First-principles data

At the GGA-PBEsol level, the (010) surface of LuHOSe in P21/m (5.8 Å film) shows a valence band maximum below the vacuum level of 4.91 eV.

According to GGA-PBEsol, Y_Hf in HfMn in #227 (1 in every 12 substituted) (remark: doubtful: two programs disagree under PBEsol) has an electronic density of states near the Fermi level (within about 0.4 eV) of 1.198 states/eV per atom and a largest atomic spin magnetic moment of 0.767 μ_B.

At the r2SCAN+SOC level, IrAg2CuAl4(11-20) surface in #156 (film thickness 8.4 Å) (remark: doubtful: it includes the strain energy of another functional's geometry) shows a surface energy per unit area of 1.34 J/m2.

At the r²SCAN level, Mo3Cu in #223 shows a theoretical density of 9.961 g cm⁻³, an avg. NN distance r_NN of 2.519 angstrom, a unit-cell edge length a of 4.893 angstrom and a mean bond length at the Cu site for 12-fold coordination of 2.735 angstrom.

According to GGA-PBEsol, the (010) surface of IrNi5Zn6 in Cmmm (12.2 Å film) has a vacuum work function of 4.82 eV.

At the r²SCAN level, Ge substituting for Si in Hf6NiSi2 in P-62m (1 in 6) shows an energy of substitution of 0.05 eV.

According to vdW-DF, Sn_W in BaWO4 in #15 (1 in every 4 substituted) has a net spin magnetisation per cell of 2 μ_B and a largest atomic spin magnetic moment of 0.758 μ_B.

According to GGA-PBEsol, neutral V_Ca in Ca2Au4AgAl3 in #115 (30-atom simulation cell) has an electronic density of states near the Fermi level (within about 0.4 eV) of 0.418 states/eV per atom.

At the HSE level, Lu_Ba in BaTiO3 in #38 (12.5% Lu substitution) shows a calculated width of the largest electronic gap close to E_F of 3.655 eV and a calculated electronic gap between occupied and empty levels of 0.000 eV. Measurements on BaTiO3 (P4mm) find a band gap of 3.2 eV (undoped).

At the vdW-DF-cx level, Hg substituting for Al in LiAlO2 in I41/amd (1 in 10) shows a calculated width of the largest electronic gap close to E_F of 3.864 eV and a calculated electronic gap between occupied and empty levels of 0.271 eV.

At the r2SCAN+rVV10 level, HfS2 in #166 shows an atomic volume of 22.8 Å3/atom.

According to BEEF-vdW, Ba3NiGe2O8 in #164 has a calculated electronic gap between occupied and empty levels of 1.430 eV.

At the HSE level, InAl8(100) surface in #139 (film thickness 8.8 Å) shows a vacuum work function of 3.74 eV.

At the GGA-PBEsol level, Y4AuAl3(110) surface in #123 (film thickness 12.6 Å) shows a surface energy per unit area of 1.19 J/m2.

According to r²SCAN, N_O in CaWO4 in #141 (1 in every 24 substituted) has an energy of substitution of 5.25 eV.

At the HSE06+D3(BJ) level, Zr2TiVS8 in #164 shows a calculated width of the largest electronic gap close to E_F of 0.202 eV, a calculated electronic gap between occupied and empty levels of 0.202 eV and a largest atomic spin magnetic moment of 1.362 μ_B.

At the DFT-LDA level, Ca8Mg2Rh(001) surface in #12 (film thickness 6.7 Å) (remark: doubtful: it includes the strain energy of another functional's geometry) shows a surface energy per unit area of 0.66 J/m2.

According to PET-OMAD-S (machine-learned potential), neutral V_Sb (10-fold site) in Hf5Sb3 in #69 (Hf-rich limit, 32-atom supercell) has a formation enthalpy of 2.77 eV.

According to r2SCAN+D3(BJ), the (010) surface of SnZrS3 in Pnma (3.7 Å film) has a surface energy per unit area of 0.48 J/m2.

According to sX-LDA, AgAs2(001) surface in #14 (film thickness 15.4 Å) has a valence band maximum below the vacuum level of 5.24 eV.

According to GGA-PBEsol, PdNiGe2(010) surface in #11 (film thickness 7.0 Å) has an electronic density of states near the Fermi level (within about 0.2 eV) of 0.448 states/eV per atom.

At the r²SCAN level, Al_Sn in Mg3CdSn2O8 in #12 (1 in every 4 substituted) shows an energy of substitution of -1.73 eV.

At the r²SCAN level, neutral Y_i in YCuP in #194 (24-atom supercell, referenced to the pure elements) shows a formation enthalpy of 5.01 eV.

According to r²SCAN, InAu2Sb(110) surface in #123 (film thickness 8.4 Å) (remark: doubtful) has an electronic density of states near the Fermi level (within about 0.2 eV) of 0.345 states/eV per atom.

At the HSE level, a neutral Ir interstitial in IrIn2 in Fm-3m (24-atom cell, Ir-rich) (remark: doubtful: it includes the strain energy of another functional's geometry) shows a formation enthalpy of -0.57 eV.

According to r²SCAN, CdZn2Se2Te in #156 has an atomic volume of 26.6 Å3/atom.

According to SevenNet-0 (machine-learned potential), GdPd2SiGe in Cmcm has a formation energy from the elements of -0.91 eV per atom.

At the DFT-LDA level, GaInAs2(110) surface in #26 (film thickness 10.7 Å) (remark: doubtful: it includes the strain energy of another functional's geometry) shows a surface energy per unit area of 0.58 J/m2.

At the GGA-PBEsol level, Pt_Au (next to 3 Bi, 2 In and 3 Sn) in Au5In5Sn2Bi3 in #160 (6.67% Pt substitution) shows an electronic density of states near the Fermi level (within about 0.4 eV) of 0.415 states/eV per atom.

According to r2SCAN+rVV10, Pd_Ge in GeSb2Te4 in #160 (1 in every 7 substituted) has a unit-cell edge length a of 4.202 angstrom, a unit-cell edge length c of 42.56 angstrom, a mean dopant-site bond length (CN = 3) of 2.786 angstrom and a change in average atomic volume of -1.857 %.

According to PBEsol+DMFT, Bi substituting for Sb in NiSnSb in R-3m (1 in 8) has a largest paramagnetic-state d-shell local moment at long times of 0.053 μ_B and a largest instantaneous d-electron local moment of 0.957 μ_B.

At the PBEsol+D3(BJ) level, Cu3Ge(0001) surface in #194 (film thickness 12.5 Å) (remark: doubtful: it includes the strain energy of another functional's geometry) shows a surface energy per unit area of 1.99 J/m2.